When Zr3Ti2Cu in P4/mmm is calculated with HSE06 hybrid DFT, the near-Fermi-level density of states (DOS, window half-width ≈ 0.4 eV) is 0.830 states/eV per atom and the frequency of the highest optical mode at Γ in the computed cell is 232.7 cm-1.

We ran r²SCAN+rVV10 on PtNi₂Al in I4̄m2, #119 (remark: doubtful: it includes the strain energy of another functional's geometry) and found that its E_f is -0.55 eV/atom.

We ran r2SCAN meta-GGA on CaYZn₂ in Fm3̄m, #225 and found that its cell volume per atom is 23.1 Å³/atom.

We ran r2SCAN meta-GGA on BeZnGe₂Sb₄ in I4̄, #82 (remark: without LO-TO splitting) and found that its highest optical phonon frequency at Γ is 469 cm-1.